Calculated properties

With HSE06@PBE, we obtain for a sheet of TlGaTe$_2$ (-1.5% in-plane uniaxial strain perpendicular to the shortest lattice vector) (remark: doubtful) an electron affinity of 3.82 eV.
Calculations on a sheet of ordered GaTe$_{0.5}$Se$_{0.5}$ with HSE06@PBE (remark: doubtful) yield an electron affinity of 3.93 eV.
With PBEsol, we obtain for a sheet of ZnO (keeping the NiO lattice) an electron affinity of 2.83 eV.
Calculations on a sheet of CdPb$_5$O$_6$ (+0.5% in-plane uniaxial strain perpendicular to the shortest lattice vector) with HSE06@PBE (remark: doubtful) yield an electron affinity of 2.11 eV.
With HSE06@PBE, we obtain for a sheet of WMoSe4 an electron affinity of 3.35 eV.
With revTPSS, we obtain for a sheet of InS an electron affinity of 4.40 eV.
With HSE06, we obtain for a sheet of TiSSe (keeping the ZrSSe lattice) (remark: doubtful) an electron affinity of 5.03 eV.
With r²SCAN+rVV10, we obtain for a sheet of AlN an electron affinity of 2.14 eV.
Calculations on a sheet of BiSbTe$_3$ with HSE06@PBE yield an electron affinity of 4.27 eV.
Calculations on a sheet of BiSbSeTe$_2$ (+4.5% in-plane uniaxial strain perpendicular to the shortest lattice vector) with PW91 yield an electron affinity of 4.67 eV.
Calculations on a sheet of SnPt$_2$S$_2$Te$_3$Se (-2.4% uniaxial strain along the shortest lattice vector) with r2SCAN (remark: doubtful) yield an electron affinity of 4.22 eV.
Calculations on a sheet of ordered In$_{0.5}$Ga$_{0.5}$S (biaxially strained in plane by +0.5%) with PBEsol (remark: doubtful) yield an electron affinity of 4.56 eV.
Calculations on a sheet of HfSTe (biaxially strained in plane by +2.4%) with PBEsol yield an electron affinity of 4.62 eV.
With rSCAN, we obtain for a sheet of Cd2AsCl (remark: doubtful) an electron affinity of 4.49 eV.
With PBEsol+D3(BJ), we obtain for a free-standing 2D crystal of Tl2Ga2SeSTe2 (remark: doubtful) an electron affinity of 4.12 eV.
Calculations on a sheet of InGe$_2$SbS$_5$ with PBE (remark: doubtful) yield an electron affinity of 5.38 eV.